{"compound": "amorphous Al2O3", "system": "one H2 molecule, at one cell's lowest site, centred 2.61 Å from the nearest atom of the undisturbed glass, closest contact H to O 2.32 Å", "method": "rev-vdW-DF2 on r²SCAN+rVV10 geometries", "remark": "not checked against measurements; a learned potential made the glass", "dissolution energy (referenced to the free gas, negative if favorable) [eV]": 0.07}
{"compound": "tantalum carbide (TaC)", "space_group": "Fm-3m", "system": "Au at the Ta position (Au_Ta), Δμ_i ≤ 0 and vacancy E_f ≥ 0 as the only bounds on the rich limits, no limits from other compounds", "method": "optB86b-vdW on r²SCAN geometries", "remark": "not checked against measurements", "solution energy of Au under Ta-rich conditions, relative to bulk Au [eV]": 6.02, "solution energy of Au under C-rich conditions, relative to bulk Au [eV]": 5.42}
{"compound": "added Sb atom in a-Al2O3", "system": "+2 charge state, Fermi level at the middle of the gap, averaged over supercells using the most stable site in each", "method": "DD-PBE0 on r²SCAN geometries", "remark": "not checked against measurements; a learned potential made the glass", "solution energy referenced to the isolated Sb atom [eV]": 0.10}
{"compound": "amorphous SiCN:H dielectric whose H atomic fraction is 39% (represented by Si36N22C28H54)", "system": "one Ne atom, at the minimum-energy site of one simulation cell, centre 2.33 Å from the closest atom of the guest-free glass, closest contact Ne···H = 2.34 Å", "method": "PBE0-D3(BJ) on r²SCAN+rVV10 geometries", "remark": "not checked against measurements; the glass is a bond-switching model", "dissolution energy (referenced to the free gas, negative if favorable) [eV]": -0.07}
{"compound": "organosilicate glass (SiCOH) with CH3/Si = 1/3 (Si30C10O55H30 model)", "system": "one N2 molecule, at the minimum-energy site of one simulation cell, centre 2.51 Å from the closest atom of the guest-free glass, closest contact N···H = 2.62 Å", "method": "rev-vdW-DF2 on r²SCAN+rVV10 geometries", "remark": "not checked against measurements; the glass is a bond-switching model; a structure isn't fully relaxed", "dissolution energy (referenced to the free gas, negative if favorable) [eV]": -0.22}
{"compound": "organosilicate glass (SiCOH) with CH2 as a quarter of its bridges (modelled as Si32C16O48H32)", "system": "one H2O molecule, at one cell's lowest site, centred 2.26 Å from the nearest atom of the undisturbed glass, closest contact H to O 1.95 Å", "method": "r²SCAN on r²SCAN+rVV10 geometries", "remark": "not checked against measurements; the glass is a bond-switching model", "dissolution energy (referenced to the free gas, negative if favorable) [eV]": -0.43}
{"compound": "added Ru atom in a-Si2N2O", "system": "-1 charge state, Fermi level at the middle of the gap, averaged over supercells using the most stable site in each", "method": "r²SCAN", "remark": "not checked against measurements; a learned potential made the glass; the guest binds to a flaw of the glass in some cells; the glass settled further in some cells", "solution energy referenced to bulk Ru [eV]": 2.50, "solution energy referenced to the isolated Ru atom [eV]": -3.77}
{"compound": "titanium diboride (TiB2)", "space_group": "P6/mmm", "system": "W at the Ti position (W_Ti), Δμ_i ≤ 0 and vacancy E_f ≥ 0 as the only bounds on the rich limits, no limits from other compounds", "method": "r²SCAN", "remark": "not checked against measurements; may not be converged with the cell's size", "solution energy of W under Ti-rich conditions, relative to bulk W [eV]": 2.27, "solution energy of W under B-rich conditions, relative to bulk W [eV]": -1.10}
{"compound": "Ta", "space_group": "P42/mnm", "system": "interstitial Ru", "method": "RPBE on r²SCAN geometries", "remark": "not checked against measurements", "solution energy of Ru relative to bulk Ru [eV]": 2.01}
{"compound": "iridium (Ir)", "space_group": "Fm-3m", "system": "Fe on a lattice site (Fe_Ir)", "method": "RPBE on r²SCAN geometries", "remark": "not checked against measurements", "solution energy of Fe relative to bulk Fe [eV]": -0.37}
{"compound": "added Ru atom in a-Zn2SiO4", "system": "-1 charge state, Fermi level at the middle of the gap, averaged over supercells using the most stable site in each", "method": "PBEsol on r²SCAN geometries", "remark": "not checked against measurements; a learned potential made the glass; charge or spin leaves the guest in some cells", "solution energy referenced to bulk Ru [eV]": 4.70, "solution energy referenced to the isolated Ru atom [eV]": -3.07}
{"compound": "cobalt disilicide (CoSi2)", "space_group": "Fm-3m", "system": "Pt at the Si position (Pt_Si), Δμ_i ≤ 0 and vacancy E_f ≥ 0 as the only bounds on the rich limits, no limits from other compounds", "method": "r²SCAN", "remark": "not checked against measurements", "solution energy of Pt under Co-rich conditions, relative to bulk Pt [eV]": 0.36, "solution energy of Pt under Si-rich conditions, relative to bulk Pt [eV]": 0.97}